DFT results

Calculations on the (110) surface of cubic BMg8Pt4 [Fd-3m] with r2SCAN yield a surface formation energy of 1.23 J/m2.

With r2SCAN, we obtain for the (130) surface of Zr2HgIn3 [Cmmm] a surface formation energy of 1.21 J/m2.

With r2SCAN, we obtain for the (111) surface of trigonal Ag18CoN6O18Se5 [P3] a surface formation energy of 0.49 J/m2.

Calculations on the (20-1) surface of monoclinic niobium(IV) telluride with r2SCAN+rVV10 yield a surface formation energy of 0.24 J/m2.

With r2SCAN+rVV10, we obtain for the (001) surface of tetragonal cadmium oxyorthosilicate [P4/nmm] a surface formation energy of 1.41 J/m2.

Calculations on the (331) surface of cubic OsRhSc2 [Fm-3m] with r2SCAN+rVV10 yield a surface formation energy of 2.53 J/m2.

Calculations on the (20-1) surface of monoclinic yttrium digermanate [C2/m] with r2SCAN yield a surface formation energy of 1.08 J/m2.

Calculations on the (11-21) surface of CrSi2-type HfSn2 with r2SCAN yield a surface formation energy of 1.11 J/m2.

Calculations on the (10-11) surface of sudburyite (PdSb) [P63/mmc] with r2SCAN+rVV10 yield a surface formation energy of 1.02 J/m2.

With r2SCAN+rVV10, we obtain for the (203) surface of triclinic Ga5Sb3SnTe [P1] a surface formation energy of 0.67 J/m2.

Calculations on the (210) surface of spinel cadmium dichromium tetraoxide [Fd-3m] with r2SCAN (remark: may be polar) yield a surface formation energy of 1.81 J/m2.

Calculations on the (1-32) surface of In3GaAl8Sb12 [P1] with r2SCAN yield a surface formation energy of 0.58 J/m2.

Calculations on the (111) surface of orthorhombic dihafnium nitride [Pnnm] with r2SCAN yield a surface formation energy of 2.19 J/m2.

With r2SCAN, we obtain for the (201) surface of tetragonal Nb5O9Sr2 [P4/mmm] a surface formation energy of 1.45 J/m2.

Calculations on the (21-34) surface of AgInSe2 [R-3m] with r2SCAN yield a surface formation energy of 0.31 J/m2.

Calculations on the (211) surface of cubic OTi3Zn3 [Fd-3m] with r2SCAN+rVV10 yield a surface formation energy of 2.11 J/m2.

Calculations on the (201) surface of monoclinic Ga3SbTe3 [Cm] with r2SCAN+rVV10 yield a surface formation energy of 0.48 J/m2.

Calculations on the (110) surface of tetragonal AlFe6Sn [P4/mmm] with r2SCAN yield a surface formation energy of 1.86 J/m2.

With r2SCAN, we obtain for the (101) surface of tetragonal Ge3SrZn4 [P4/mmm] a surface formation energy of 0.70 J/m2.

With r2SCAN, we obtain for the (111) surface of tetragonal Mo3W5 [P4/mmm] a surface formation energy of 3.55 J/m2.

Calculations on the (114) surface of tetragonal In3Zr [I4/mmm] with r2SCAN yield a surface formation energy of 0.83 J/m2.

With r2SCAN+U, we obtain for the (211) surface of inverse spinel nickel gallium oxide [Imma] (remark: may be polar) a surface formation energy of 1.67 J/m2.

With r2SCAN, we obtain for the (-111) surface of Sr2La8Si5CO26 [P1] a surface formation energy of 1.17 J/m2.

Calculations on the (010) surface of monoclinic Hg3S2Se [Cc] with r2SCAN yield a surface formation energy of 0.20 J/m2.